platinum germanide Pt5Ge2 in C2/c, monoclinic, (100) surface plane, 10.7 Å film
functional: r2SCAN
work function: 4.99 eV

potassium tin hydride KSnH in P2_1/m, monoclinic, (010) surface plane, 13.7 Å film
functional: r²SCAN+SOC
electron affinity: 2.48 eV

pyrite-type magnesium ditelluride, (110) surface plane, 12.4 Å film
functional: HSE06@PBE
theoretical smallest direct gap: 1.688 eV

ferrosoferric oxide (Fe3O4) in Amm2, orthorhombic, substitutional Ga impurity at the Fe site (site 1 of 2), 1 in 18
functional: PBEsol
remark: doubtful: the cell isn't fully relaxed
substitution energy: -0.91 eV

TaRu3B in Pm-3m, neutral Ru-on-B antisite, 40-atom cell, from the pure elements
functional: PBEsol
defect formation energy: 7.24 eV

GaInNAs in Cm, monoclinic, (010) surface plane, 5.5 Å film
functional: HSE12s
remark: doubtful: this k-mesh is coarse for a metal
electron affinity: 4.11 eV

magnesium chromium oxide MgCrO3 in R-3, rhombohedral, (10-11) surface plane, 8.2 Å film
functional: r2SCAN
theoretical band gap: 0.15 eV

Au3CuIn, (100) film, about 8 Å thick (on the ordered crystal's own axes), with Sn for the outermost In
functional: HSE06
theoretical band gap: 0.00 eV